Simulation summary

| Crystal | Symmetry | System | expt. | Theory | Remark | Result |
|---|---|---|---|---|---|---|
| RhTa2 | #140 | - | - | r2SCAN | - | lattice constant a 6.282 Å; lattice constant c 5.178 Å; density 15.11 g/cm³; mean distance to the nearest neighbour 2.664 Å; shortest distance between two atoms 2.589 Å |
| Al3In3P2As4 | #156 | germanium atom occupying a phosphorus lattice site (Ge_P) (next to 4 Al), 1 in 6 | - | r2SCAN | - | lattice constant a 4.121 Å; lattice constant c 20.30 Å; mean distance from the doped site to its 4 nearest neighbours 2.493 Å; change in volume per atom 0.731 % |
| chalcopyrite silver thioaluminate | - | tin atom occupying a sulfur lattice site (Sn_S), 5% Sn | - | PBEsol | - | lattice constant a 5.657 Å; lattice constant c 10.52 Å; mean distance from the doped site to its 4 nearest neighbours 2.670 Å; change in volume per atom 1.595 % |
| 1T-silicon ditelluride | #164 | lead atom occupying a silicon lattice site (Pb_Si), 1 in 9 | - | r2SCAN+D3(BJ) | - | lattice constant a 3.827 Å; lattice constant c 6.853 Å; mean distance from the doped site to its 6 nearest neighbours 3.021 Å; change in volume per atom 4.247 % |
| CuAl2-type In2Ag | - | iridium atom occupying a silver lattice site (Ir_Ag), 1 in 8 | - | r2SCAN | - | lattice constant a 6.850 Å; lattice constant c 5.635 Å; mean distance from the doped site to its 10 nearest neighbours 2.835 Å; change in volume per atom -1.646 % |
| Fe8CrNb3 | #8 | cobalt atom occupying an iron lattice site (Co_Fe) (site 1 of 4), 1 in 24 | - | PBEsol | doubtful | lattice constant a 8.121 Å; lattice constant b 4.689 Å; lattice constant c 8.129 Å; mean distance from the doped site to its 6 nearest neighbours 2.339 Å; change in volume per atom 0.142 % |
| Cu2NiCo | #187 | gold atom occupying a nickel lattice site (Au_Ni), 1 in 9 | - | PBEsol | - | lattice constant a 2.477 Å; lattice constant c 8.315 Å; mean distance from the doped site to its 12 nearest neighbours 2.556 Å; change in volume per atom 1.893 % |
| Al7Zn4Y3 | #2 | - | - | r2SCAN | - | lattice constant a 4.176 Å; lattice constant b 8.170 Å; lattice constant c 8.300 Å |
| SrPS4 | P-1 | - | - | HSE06 | - | lattice constant a 6.457 Å; lattice constant b 7.380 Å; lattice constant c 7.599 Å; density 2.545 g/cm³; mean distance to the nearest neighbour 2.196 Å; shortest distance between two atoms 2.001 Å |
| Fe2LaCaO6 | #31 | - | - | r2SCAN | - | lattice constant a 7.674 Å; lattice constant b 5.450 Å; lattice constant c 5.432 Å |
| USiS | P4/nmm | V substituting for U, 1 in 8 | - | PBEsol | - | lattice constant a 3.659 Å; lattice constant c 7.895 Å; mean distance from the doped site to its 9 nearest neighbours 2.676 Å; change in volume per atom -2.028 % |
| B1 scandium monoselenide | - | - | a = 5.398 Å (NaCl type, 298 K) | PBEsol | - | lattice constant a 5.396 Å |